First-principles data

| Crystal | Space group | System | Theory | Result |
|---|---|---|---|---|
| AuHfTiO5 | P-1 | - | r2SCAN+U | ΔEf -2.69 eV/atom |
| B5C2N5 | P3m1 | compare: mixture | DFT (PBEsol) | GGA-PBEsol bandgap Eg 3.84 eV |